Compound & Space group & Method & Hole effective mass in the ab plane [m₀] \\
\hline
rhombohedral UY$_3$Tl$_4$Te$_8$ & No. 166 & r²SCAN+rVV10 & 10 \\